Calculated properties

Compound, Space group, Case, Functional, Remark, Result
Ca2Pd4SnSi3, P-4m2, "In substituting for Sn, 1 in 4", MVS, -, mean density of states in a window of roughly ±0.4 eV centred on EF 0.431 states/eV per atom
A15 Ti₃Ir, -, -, PET-OMat-S (machine-learned potential), -, formation energy -0.61 eV atom⁻¹
(0001)-oriented Ag₃Ga₂ surface, "R-3, no. 148", 10.7 Å thin film, r2SCAN, -, work function φ 4.01 eV
double perovskite MgLa₂GeO₆, -, "As_O, 1/18 substitution", r2SCAN+rVV10, -, energy of substitution 8.26 eV
MgCd₂HgTe₄, "I-42m, no. 121", "Al_Hg, 1/4 substitution", MS0, doubtful: it includes the strain energy of another functional's geometry, energy of substitution 0.28 eV
Mg2ScSn3, Cmmm, -, BEEF-vdW, -, average volume per atom 23.7 Å^3/atom
(110)-oriented Ba₂Sr₈Mg surface, "C2/m, no. 12", 6.1 Å thin film, HSE06, -, computed energy gap 0.00 eV
BaGa4, I4/mmm, -, r2SCAN+D3(BJ), doubtful, mean density of states in a window of roughly ±0.4 eV centred on EF 0.236 states/eV per atom